MACE-MPA-0 (machine-learned potential) run on V6IrCo (I4/mmm, No. 139) finished: energy of formation = -0.25 eV/atom
MS-PBEl run on RuNi2Al3 (P-3m1) (remark: doubtful: it includes the strain energy of another functional's geometry) finished: energy of formation = -0.70 eV/atom
GGA-PBEsol run on ZrSn2 (I4_1/amd, No. 141) finished: volume = 22.7 Å³/atom
r²SCAN run on Ag6TaNbS8 (P-4m2) finished: calculated band gap = 1.92 eV
GGA-PBEsol run on Ta3Pt4Cu (Pmmm, No. 47) finished: density of states within about 0.2 eV of the Fermi level = 0.576 states/eV per atom
MACE-MPA-0 (machine-learned potential) run on Ba5As2OSe (P4/mmm) finished: volume = 35.3 Å³/atom
HSE run on Pb2Se3 (R-3c), +0.5% biaxial strain in the (0001) plane finished: density of states within about 0.2 eV of the Fermi level = 0.648 states/eV per atom
GGA-PBEsol run on Ba2PbTiO6 (Fm-3m, No. 225), +3% biaxial strain parallel to (001) finished: density = 7.139 g/cm³, mean distance to the nearest neighbour = 2.181 Å, shortest distance from O to its first shell of neighbours = 1.925 Å, longest distance from O to its first shell of neighbours = 2.228 Å, strain normal to the (001) plane = -1.761 %
PBEsol+D3 run on CF4 (Cmc2_1, No. 36) finished: calculated smallest direct gap = 10.66 eV
WC run on PbCdSn2S4 (I4/mmm) (remark: doubtful: it includes the strain energy of another functional's geometry) finished: energy of formation = -0.48 eV/atom
rSCAN run on Hf6CoGa2 (P-62m, No. 189), at a pressure of 16 GPa finished: density of states within about 0.2 eV of the Fermi level = 0.950 states/eV per atom
MACE-MPA-0 (machine-learned potential) run on RuNi3GeSi3 (R3) finished: shear modulus (Hill average) = 66.65 GPa, Young's modulus (Hill average) = 178.0 GPa, elastic constant C11 = 265.8 GPa, elastic constant C12 = 126.7 GPa, elastic constant C13 = 143.7 GPa, elastic constant C33 = 265.5 GPa